Simulation summary

We ran r²SCAN+rVV10 on Zr2HfS3Se3 (P3m1) (-4.5% [11-20] uniaxial strain, lateral dimensions fixed) and found that its calculated direct band gap is 1.099 eV. When SnTiBa2O6 (Fm-3m) (pressure: 3 GPa) is calculated with PBE0, the calculated direct band gap is 5.467 eV. When galena (PbS) (Fm-3m) (+1.5% [001] uniaxial strain, lateral dimensions fixed) is calculated with GW (G0W0 from PBE), the calculated direct band gap is 0.680 eV. In the lab, unstrained PbS (rocksalt, Fm-3m) shows a smallest direct gap of 0.41 eV (300 K, direct). When ZrSi3O8 (C2) is calculated with optB88-vdW, the calculated direct band gap is 5.520 eV. When ordered AgBr0.75Cl0.25 (Pm-3m) is calculated with PBEsol+D3, the calculated direct band gap is 2.878 eV. We ran GW (G0W0 from PBE) on SnK2Cl6 (Fm-3m) (uniaxial strain ε = +1.2% along [110]) and found that its calculated direct band gap is 4.675 eV. When AlB2N2P (Cm) (uniaxial strain ε = -1.5% along [001]) is calculated with DFT-r2SCAN, the calculated direct band gap is 2.074 eV. We ran AM05 on a sheet of PbO (+0.5% biaxial strain in its plane) and found that its calculated direct band gap is 2.470 eV. When GeSb2S4 (R3m) (uniaxial strain ε = -1% along [0001]) is calculated with r²SCAN+rVV10, the calculated direct band gap is 0.221 eV. We ran DFT (LDA) on Ti3Lu4O12 (R-3) (pressure: 4 GPa) and found that its calculated direct band gap is 2.660 eV. When Ti2N2ClBr (Pmm2) (-1.5% biaxial strain in the (001) plane) is calculated with DFT (LDA), the calculated direct band gap is 0.568 eV. We ran rev-vdW-DF2 on ordered MoSe0.5Te1.5 (P3m1) (uniaxial strain ε = +0.8% along [0001]) and found that its calculated direct band gap is 0.850 eV.